compound; symmetry; functional; calculated bandgap energy [eV]
Cs3KBeSe3; P31c, no. 159; HSE06; 3.10
anhydrous beryllium sulfate (BeSO4); Cc, no. 9; HSE06; 8.90
thallium(III) oxide fluoride (TlOF); Fddd, no. 70; HSE06; 0.65
As2Te2S; C2, no. 5; HSE06; 0.24